When H2O* decomposition to OH* and H* on the (0001) face of ruthenium carrying 2.5 acetylacetonate groups per square nanometer (1.59 nm² cell, acac: acetylacetonate) is calculated with harmonic transition-state theory on optB88-vdW//rev-vdW-DF2 (remark: the same calculation in rev-vdW-DF2 missed its lab check on clean surfaces' barriers; any barrier to entering the layer is left out), the log10 of the reaction probability per collision from the gas (300 °C, if the layer doesn't block it) is -2.5.